Task: estimate the DFT (PBEsol) result for the (001) face of TiSiO4 (P2/c) (6.7 Å film).
Answer: mean nearest-neighbor separation 1.794 Å, slab thickness d between the centres of the outermost atoms 5.269 Å and minimum distance between any two atoms 1.740 Å

Task: estimate the DFT (PBE) result for the (11-20) face of Si2CGe (R3m) (3.5 Å film).
Answer: mean nearest-neighbor separation 1.944 Å, slab thickness d between the centres of the outermost atoms 2.959 Å and minimum distance between any two atoms 1.783 Å

Q: What does DFT (PBE) give for the (11-20) face of InGaNAs (P3m1) (3.7 Å film)?
A: The mean nearest-neighbor separation is 2.095 Å, the slab thickness d between the centres of the outermost atoms is 3.052 Å and the minimum distance between any two atoms is 1.879 Å.

Q: What does DFT (PBEsol) give for the (100) face of FeGa3 intermetallic (P4_2/mnm) (15.4 Å film) (remark: doubtful)?
A: The mean nearest-neighbor separation is 2.363 Å, the slab thickness d between the centres of the outermost atoms is 13.91 Å and the minimum distance between any two atoms is 2.246 Å.

Task: estimate the DFT (PBE) result for the (11-20) face of GeSiCSn (P3m1) (5.6 Å film).
Answer: mean nearest-neighbor separation 2.063 Å, slab thickness d between the centres of the outermost atoms 4.730 Å and minimum distance between any two atoms 1.779 Å

Task: estimate the DFT (PBE) result for the (100) surface of β-Ga2O3 (C2/m) (6.1 Å film).
Answer: mean nearest-neighbor separation 1.888 Å, slab thickness d between the centres of the outermost atoms 4.151 Å and minimum distance between any two atoms 1.872 Å

Task: estimate the DFT (PBE) result for a two-dimensional crystal of Mo3SeS5.
Answer: mean nearest-neighbor separation 2.426 Å, thickness excluding van der Waals radii 3.290 Å, cell parameter a 5.550 Å, average distance d_avg from Se to the 3 nearest atoms 2.543 Å and average distance d_avg from S to the 3 nearest atoms 2.412 Å

Q: What does DFT (PBE) give for the (10-10) face of Cu2Al3 intermetallic (P-3m1) (7.2 Å film)?
A: The mean nearest-neighbor separation is 2.494 Å, the slab thickness d between the centres of the outermost atoms is 5.885 Å and the minimum distance between any two atoms is 2.465 Å.

Task: estimate the DFT (PBE) result for the (001) surface of FeB-type HfSi (Pnma) (10.5 Å film).
Answer: mean nearest-neighbor separation 2.565 Å, slab thickness d between the centres of the outermost atoms 9.513 Å and minimum distance between any two atoms 2.425 Å

Task: estimate the DFT (PBE) result for the (010) face of NbW2 intermetallic (Fmmm) (11.4 Å film).
Answer: mean nearest-neighbor separation 2.739 Å, slab thickness d between the centres of the outermost atoms 9.176 Å and minimum distance between any two atoms 2.703 Å

Task: estimate the DFT (PBE) result for a (100) slab of TiAl4 intermetallic (about 11 Å thick ({210} on the underlying cubic axes), with Ru for the outermost Al).
Answer: mean nearest-neighbor separation 2.594 Å, thickness excluding van der Waals radii 9.091 Å and distance from a substituent to the closest unsubstituted atom of the slab 2.489 Å

Task: estimate the DFT (PBEsol) result for the (100) surface of BaSrBi (Imm2) (7.7 Å film).
Answer: mean nearest-neighbor separation 3.464 Å, slab thickness d between the centres of the outermost atoms 6.682 Å and minimum distance between any two atoms 3.311 Å

Task: estimate the DFT (PBEsol) result for the (110) face of rock-salt TaC (11.0 Å film).
Answer: mean nearest-neighbor separation 2.172 Å, slab thickness d between the centres of the outermost atoms 9.464 Å and minimum distance between any two atoms 2.088 Å

Task: estimate the DFT (PBEsol) result for the (100) face of La3Sc intermetallic (Imm2) (3.6 Å film).
Answer: mean nearest-neighbor separation 3.443 Å, slab thickness d between the centres of the outermost atoms 2.069 Å and minimum distance between any two atoms 3.434 Å

Q: What does DFT (PBE) give for the (11-20) surface of WMoN2 (P3m1) (4.4 Å film)?
A: The mean nearest-neighbor separation is 1.969 Å, the slab thickness d between the centres of the outermost atoms is 3.202 Å and the minimum distance between any two atoms is 1.922 Å.

Task: estimate the DFT (PBEsol) result for a (001) slab of Co3Pd2 intermetallic (about 8 Å thick ({210} on the underlying cubic axes), with Ag for the outermost Pd).
Answer: mean nearest-neighbor separation 2.449 Å, thickness excluding van der Waals radii 7.592 Å and distance from a substituent to the closest unsubstituted atom of the slab 2.624 Å

Task: estimate the DFT (PBE) result for the (0001) face of phenacite-type Ge3N4 (4.7 Å film).
Answer: mean nearest-neighbor separation 1.815 Å, slab thickness d between the centres of the outermost atoms 3.852 Å and minimum distance between any two atoms 1.762 Å

Q: What does DFT (PBEsol) give for the (100) surface of TiNiSi2 (Pmn21) (5.7 Å film)?
A: The mean nearest-neighbor separation is 2.397 Å, the slab thickness d between the centres of the outermost atoms is 4.080 Å and the minimum distance between any two atoms is 2.292 Å.

Q: What does DFT (PBEsol) give for the (100) surface of D022 NbAl3 (I4/mmm) (5.7 Å film)?
A: The mean nearest-neighbor separation is 2.696 Å, the slab thickness d between the centres of the outermost atoms is 3.867 Å and the minimum distance between any two atoms is 2.668 Å.

Q: What does DFT (PBEsol) give for the (010) face of SnGeSb2Te5 (Cm) (12.2 Å film)?
A: The mean nearest-neighbor separation is 2.840 Å, the slab thickness d between the centres of the outermost atoms is 10.00 Å and the minimum distance between any two atoms is 2.726 Å.

Task: estimate the r2SCAN+D3(BJ) result for a two-dimensional crystal of MoSeS (C2/m) (1 layer).
Answer: mean nearest-neighbor separation 2.441 Å, thickness excluding van der Waals radii 3.420 Å, cell parameter a 3.236 Å and lattice constant b 5.595 Å

Q: What does DFT (PBEsol) give for a (010) film of InI (about 12 Å thick, with Tl for the outermost In)?
A: The mean nearest-neighbor separation is 3.233 Å, the thickness excluding van der Waals radii is 9.987 Å and the distance from a substituent to the closest unsubstituted atom of the slab is 3.227 Å.

Q: What does PBE+D3(BJ) give for a sheet of W4S3O5 (Cm) (2 layers)?
A: The mean nearest-neighbor separation is 2.125 Å, the thickness excluding van der Waals radii is 9.259 Å and the average layer spacing d_avg is 5.860 Å.

Task: estimate the DFT (PBEsol) result for the (110) face of LiPdAgIn intermetallic (F-43m) (4.5 Å film).
Answer: mean nearest-neighbor separation 2.706 Å, slab thickness d between the centres of the outermost atoms 2.622 Å and minimum distance between any two atoms 2.641 Å